DFT results

Formula, Symmetry, Functional, Reflectance at 450 nm [%], Reflectance at 550 nm [%], Reflectance at 633 nm [%], Reflectance at 650 nm [%]
Sr2AgAl7 intermetallic, "P4mm, No. 99", r2SCAN, 61, 59, 61, 61
ErMoC2 (erbium molybdenum carbide), "Pnma, No. 62", r2SCAN, 47, 48, 50, 51